Within r2SCAN+SOC, Cd5SnS4Se2 (P-3m1) is found to have a calculated band gap of 0.00 eV.